Computed values

compound & system & functional & calculated smallest direct gap [eV] \\
\hline
Nb$_2$HfMoS$_4$Se$_4$ & nanosheet & HSEsol & 0.506 \\